r²SCAN gives the point defect As_P (next to 1 B) in AlGaBP3 (space group #156) (1 in 27) a lattice parameter a of 3.654 Å, a c-axis lattice parameter of 9.118 Å, an average nearest-neighbor distance at the doped site of 2.063 Å and a change in average atomic volume of 0.450 %.
BLYP gives the point defect Fe_W in scheelite-type WCaO4 (12.5% Fe) a net μ_spin per cell of 2 μ_B and a largest atomic spin magnetic moment of 1.291 μ_B.
r²SCAN predicts that Fe13Si2 (space group C2/m) (remark: doubtful) has a ΔH_f of -0.1 eV per atom.
HISS predicts that Al2CuNi3(110) surface (space group #123) (6.1 Å film) has a computed band gap of 0.0 eV.
r²SCAN predicts that the (010) surface of Hf2ZrCoCu2Al3 (space group Amm2) (16.7 Å film) has a computed band gap of 0.0 eV.
r²SCAN predicts that ZnRh2Nb (space group #139) has a D(E) averaged from about 0.4 eV below to about 0.4 eV above E_F of 0.354 states/eV per atom.
r2SCAN+SOC predicts that Ag2In (space group P-6m2) (remark: doubtful) has a D(E) averaged from about 0.4 eV below to about 0.4 eV above E_F of 0.245 states/eV per atom.
HSE predicts that MnInF3 (space group #40) (remark: not the ground state) has a computed band gap of 3.0 eV.
AM05 gives Hf substituting for Sc in ScMnAsO (space group P4/nmm) (1 in 8) a D(E) averaged from about 0.4 eV below to about 0.4 eV above E_F of 0.373 states/eV per atom, a spin polarisation in the vicinity of the Fermi level of -14.52 % and a largest atomic spin magnetic moment of 1.638 μ_B.
LDA gives CaGaBSnO6 (space group #146) (remark: doubtful: the cell and its end members may not have kept one structure) a mixing enthalpy with respect to R-3 CaB2SnO6 and R-3 CaGa2SnO6 of 138.9 meV atom⁻¹.
DD-RSH-CAM predicts that the point defect V_S^0 (2-fold site) in In5As3S3 (space group #6) (33-atom cell) has a computed largest E_g near the Fermi energy of 0.784 eV and a computed HOMO-LUMO gap of 0.784 eV.
HSE predicts that Ga substituting for Al (site 3 of 6) in Al4As3Sb (space group Cm) (1 in 24) has a computed largest E_g near the Fermi energy of 1.614 eV and a computed HOMO-LUMO gap of 1.614 eV.